Simulation summary

Calculations on rhombohedral ordered Mg₀.₅Zn₀.₅Si₀.₅Ge₀.₅O₃ (R3) with DFT-PBE yield an energy of mixing from MgZnGe2O6 and MgZnSi2O6 in the R3 structure of 5.882 meV/atom.